* low-density amorphous InGaZnO4 (4.75 g/cm³), Ga atom (bonded to 5 O; 3.14 Å from the defect) at an O vacancy holding one H (charge -1; as H on metal; the missing O was bonded to 1 In, 1 Ga and 2 Zn; nearest metals Zn at 1.7 Å, Ga at 2.0 Å, Zn at 2.3 Å, In at 2.5 Å and Zn at 3.2 Å): HSE06 on r²SCAN geometries (remark: such values missed their lab check; a learned potential made the glass; it may ionize in a larger cell; metals trap two of the electrons, and in HSE06 such forms are almost never as stable as charge +1; the sign means little, as η is near 1) quadrupole coupling C_Q of ⁷¹Ga -13.2 MHz